formula, symmetry, system, functional, work function [eV], expt.
Pd2GeSi, Pmn21, "(100) surface, 6.9 Å film", PBE, 4.52, -
PtPdAuIn(110) slab, Pmm2, 9.5-Å-thick slab, PBEsol, 4.95, -
OsRhAl2(110) slab, Fm-3m, 16.9-Å-thick slab, PBE, 4.87, -
CaLaCu4Ge4(010) slab, C2/m, 4.2-Å-thick slab, PBE, 4.00, -
Mg2CaSn2S5(100) slab, I4/mmm, 6.0-Å-thick slab, PBE, 3.98, -
L11 PtCu(10-10) slab, R-3m, 3.9-Å-thick slab, r2SCAN, 5.34, -
fcc lanthanum(001) slab, Fm-3m, 10.3-Å-thick slab, r2SCAN, 2.67, "La (α, hexagonal, P63/mmc): work function 3.5 eV"
CoAl2(001) slab, P2/m, 19.0-Å-thick slab, RPBE, 4.12, -